First-principles data

* triclinic ZnCrPO₅ (P-1), neutral oxygen vacancy (V_{O}) (site 1 of 3), supercell of 32 atoms: r2SCAN meta-GGA average displacement of first-nearest-neighbor atoms away from the defect site -0.134 Å, maximum host-atom displacement 0.307 Å
* tetragonal Ru₄AuAl₅ (P4/mmm), (110) surface plane, 4.3 Å slab: r2SCAN meta-GGA work function Φ 4.69 eV
* NbCr₂Se₆, neutral selenium vacancy (V_{Se}) (next to 1 Cr and 2 Nb) in a sheet, supercell of 27 atoms: r2SCAN meta-GGA DOS within ~0.4 eV of EF 0.346 states/eV per atom, spin polarization near EF 28.40 %, total spin magnetic moment of the cell 14.88 μ_B, largest local magnetic moment (spin contribution) 2.642 μ_B
* rock-salt indium nitride, neutral fluorine interstitial (Fᵢ), supercell of 32 atoms: HSE06 hybrid DFT calculated widest gap in the density of states around EF 0.487 eV, calculated HOMO-LUMO energy gap ΔEHL 0.000 eV [measured: undoped InN (P63mc): band gap = 0.7 eV (approximate)]
* stage-2 LiC₁₂, 2D sheet, 1-layer-thick film: PET-OMat-S (machine-learned potential) (remark: doubtful: it includes the strain energy of another functional's geometry) heat of formation -0.14 eV atom⁻¹
* TaW2Mo (P4mm): r2SCAN+D3(BJ)-ATM volume 16.2 Å^3/atom
* 1T-silicon ditelluride, antimony incorporated on the tellurium sublattice (Sb_{Te}), 1 in every 36 substituted: PET-OMAD-S (machine-learned potential) (remark: doubtful: it includes the strain energy of another functional's geometry) ΔE_sub 0.58 eV
* Ti2TaZn6 (P6/mmm), Au substituting for Zn, 1 in 18: BEEF-vdW DOS within ~0.4 eV of EF 0.717 states/eV per atom